First-principles data

| crystal | theory | result |
|---|---|---|
| hexagonal tungsten carbide | GGA-PBE | density of states within about 0.4 eV of the Fermi energy 0.148 states/eV per atom; direction-averaged ωp 3.279 eV; unscreened plasma energy in the basal plane 3.295 eV; c-axis Drude plasma frequency 3.247 eV; orientation-averaged ρλ product 25.30 10⁻¹⁶ Ω m²; (ρλ)_ab 24.14 10⁻¹⁶ Ω m² |
| face-centered cubic barium | GGA-PBE | density of states within about 0.4 eV of the Fermi energy 1.766 states/eV per atom |